First-principles data

compound; symmetry; case; functional; remark; result
Li2KSb; Pmmn; -; HSE06; -; "cell parameter a 4.754 Å; b-axis length 7.093 Å; c-axis length 6.528 Å; density 2.636 g/cm3; mean NN distance 2.961 Å; smallest interatomic separation 2.778 Å"
SrGeV2O8; P-3; -; HSE06; -; "computed largest energy gap near the Fermi level 4.805 eV; computed HOMO-LUMO energy gap ΔEHL 4.805 eV"
(10-11)-oriented ζ-V4C3 surface; -; slab thickness = 10.0 Å; HSE06; -; computed energy gap 0.00 eV
Mg3CdSn2O8; C2/m; neutral Sn vacancy, 28-atom cell; DSH; -; "computed HOMO-LUMO energy gap ΔEHL 2.201 eV; total spin magnetic moment of the cell 4 μ_B; highest spin moment of any atom 0.855 μ_B"
Ta3Mo2Rh; -; (010) film, about 13 Å thick ({110} on the underlying cubic axes), with Mn for the outermost Mo; PBEsol; -; "mean NN distance 2.626 Å; out-of-plane distance between the outermost atoms 11.00 Å; nearest-neighbor distance between a substituted site and the rest of the film 2.456 Å"
VCr; Imma; (001) surface, 8.3 Å film; PBEsol; -; DOS within ~0.2 eV of EF 0.972 states/eV per atom
Ga2CoY2; C2/m; -; PBEsol; -; volume per atom 19.6 Å³ per atom
half-Heusler PtTiGe; F-43m; -; LDA; -; "longitudinal sound velocity vl (polycrystalline) 5.088 km s⁻¹; polycrystalline transverse sound velocity 2.529 km s⁻¹; Debye temperature from elastic wave velocities 328.4 K"
Mn2Ga2Se5; P-3m1; sheet, 2 layers; r2SCAN+rVV10; not the ground state; "mean NN distance 2.471 Å; out-of-plane distance between the outermost atoms 28.81 Å; mean spacing of neighbouring layers 16.05 Å"
Hf2Pt3Ni3; P63/mmc; Ti substituting for Hf (site 2 of 2), 1 in 12; r2SCAN+rVV10; -; substitution energy 0.55 eV
(100)-oriented Ga5Co2Sr surface; Immm; slab thickness = 7.9 Å; HSE12; doubtful: it includes the strain energy of another functional's geometry; surface energy γ 1.29 J/m^2
InPt4P; P4/mmm; neutral V_P center, 24 atoms per supercell, pure elements as reference; vdW-DF-C09; doubtful: it includes the strain energy of another functional's geometry; energy of formation 3.06 eV
In3PdRh2Mg3; P-62m; neutral Pd_In center, supercell of 27 atoms; r2SCAN; -; DOS within ~0.4 eV of EF 0.441 states/eV per atom
Zn3Hg2CdTe6; P31m; -; Stillinger-Weber (force field); -; "polycrystalline transverse sound velocity 1.659 km s⁻¹; Debye temperature from elastic wave velocities 176.5 K"
Cu2Ni2Ru; R-3m; -; TM; -; DOS within ~0.2 eV of EF 0.853 states/eV per atom
(110)-oriented NiPt2CoFe4 surface; P4mm; slab thickness = 9.4 Å; PBEsol; -; work function 4.94 eV